First-principles data

crystal	case	method	remark	BE(Si 2p3/2) relative to E_vac of the surface prior to adsorption (single-line experimental calibration) [eV]	Si 2p3/2 binding energy shift relative to the substrate peak [eV]
amorphous Si2N2O terminated with 1.7 NH2, 3.4 OH and 3.4 NH per nm²	surface Si atom (bonded to 2 O and N, and to O of the adsorbate; 1.8 Å below the adsorbate-free surface's top heavy atom) beside the adsorbed product of the step NH2* + H2O2 → OOH* + NH3, coverage = 0.85/nm2	HSE06 ΔSCF on r²SCAN+rVV10 geometries	its lab check passed, but had no case like this; one small patch, and a learned potential made the glass; the surface is metastable, as it has a lower form; the product may have lower forms	107.30	0.60